crystal; symmetry; system; theory; remark; specific surface energy [J/m^2]
TaCu; R-3m; (10-10) surface, 4.8 Å film; DFT-PBE; doubtful: it includes the strain energy of another functional's geometry; 1.90
VO2(B); C2/m, No. 12; (001) facet, 12.3 Å film; DFT-r2SCAN; doubtful: it includes the strain energy of another functional's geometry; 0.63
NaReO4 (001); I41/a, No. 88; 5.8 Å film; DFT-r2SCAN; -; 0.23
corundum-type In2O3; R-3c; (0001) surface, 7.4 Å film; DFT-PBE; -; 0.97